hybrid DFT (HSE06) predicts that titanium orthosilicate (TiSiO<sub>4</sub>) (space group No. 9) has a calculated band gap of 5.6 eV.
DFT (LDA) gives Ni<sub>4</sub>GeSi<sub>3</sub> (space group No. 146) ((0001)-plane biaxial strain: +0.5%) a calculated band gap of 0.0 eV.
HSE06@PBE gives aluminium tantalate (AlTaO<sub>4</sub>) (space group No. 115) (at 4.5 gigapascals) a calculated band gap of 5.1 eV.
revPBE gives zinc-blende AlP (space group F-43m) (+3% biaxial strain in the (111) plane) a calculated band gap of 1.5 eV. When unstrained AlP (F-43m) is measured, the band gap is 2.45 eV (300 K).